Computed values

At the GGA-PBEsol level, Ca2MgNSb (P4/mmm) shows a single-crystal elastic constant C44 of 66.58 GPa, a Poisson's ratio from the Hill-averaged bulk and shear moduli of 0.176, a speed of sound (longitudinal, polycrystalline) of 5.993 km s⁻¹, a polycrystalline shear wave velocity of 3.759 km s⁻¹ and a Debye temperature derived from elastic moduli of 452.4 K.
According to HSE, lithium indium sulfide (R-3m, #166) has a calculated energy band gap of 2.7 eV. Experimentally, LiInS2 (Pna21) has a band gap of 3.6 eV.
At the LDA+SOC level, ReRh2 (Immm, #71) shows an E_form of -0.1 eV atom⁻¹.
At the MACE-MPA-0 (machine-learned potential) level, ScPt2Cd (I-4m2) shows a single-crystal elastic constant C44 of 56.17 GPa, a Poisson's ratio from the Hill-averaged bulk and shear moduli of 0.350, a speed of sound (longitudinal, polycrystalline) of 3.957 km s⁻¹, a polycrystalline shear wave velocity of 1.900 km s⁻¹ and a Debye temperature derived from elastic moduli of 245.4 K.
According to r²SCAN, Ra4Sr2Se5S (C2/m, #12) has an average volume per atom of 36 A^3/atom.
According to r²SCAN, sodium ozonide (P2_1, #4) (+1% uniaxial strain along [001]) has a lattice parameter along the a axis of 4.331 Å, a b of 4.060 Å, a c-axis length of 6.197 Å, a theoretical density of 2.271 g/cm³, an average distance from each atom to its closest neighbor of 1.599 Å and an average Poisson strain of -0.560 %.
At the r²SCAN level, AlBN2 (Pmc2_1, #26) (-2.4% biaxial strain in the (100) plane) (remark: without LO-TO splitting) shows a highest optical phonon frequency at Γ of 1073 cm^-1.
According to GGA-PBEsol, ZnLa2N2 (I4/mmm) has an in-plane ρλ product of 20.49 10⁻¹⁶ Ω m², a ρλ along the c-axis of 9.925 10⁻¹⁶ Ω m², a Poisson's ratio from the Hill-averaged bulk and shear moduli of 0.253, a speed of sound (longitudinal, polycrystalline) of 5.236 km s⁻¹, a polycrystalline shear wave velocity of 3.012 km s⁻¹ and a Debye temperature derived from elastic moduli of 383.6 K.